Calculated properties

Compound	Space group	System	Method	Result
Zr3Ta3Mo2Si4	Amm2	Mn substituting for Mo (next to 1 Mo, 4 Si, 6 Ta and 4 Zr), 1 in 4	GGA-PBEsol	density of states N(E) averaged over approximately EF ± 0.4 eV 0.636 states/eV per atom; spin polarisation near the Fermi level -2.34 %; cell spin magnetic moment 2.636 μ_B; maximum spin magnetic moment on a single atom 2.681 μ_B
AlGaIn₃Sb₅(112̄0) surface	R3m	t_film = 9.0 Å	HSE	theoretical band-gap energy 1.30 eV